DFT results

bare TiN(100) surface, one impact of a neutral 50 eV Ar atom, incident at 75° from the normal, on a line that passes 1.24 Å from N at the top and 1.97 Å from Ti 0.2 Å below the top, slab at 0 K, depths below the host's highest atom, negative above it / r²SCAN molecular dynamics (remark: one trajectory, not a mean) / net potential-energy increase ΔE$_p$ after 153.2 fs: 2.56 eV / net potential-energy increase ΔE$_p$ after 194.8 fs: 2.67 eV
initially clean W(110) with 7.1 H atoms added per nm², recoil ejection of W from the surface, out-of-plane outward kick to W, recoil energy 11.34 eV, surface bonds 10 W-W and 3 W-H, 1.07 Å below the highest atom, 0.85 nm² cell, T 0 K, one MD run / r²SCAN molecular dynamics / net potential-energy increase ΔE$_p$ after 166.67 fs: 9.79 eV / net potential-energy increase ΔE$_p$ after 216.58 fs: 9.88 eV / net potential-energy increase ΔE$_p$ after 272.83 fs: 10.16 eV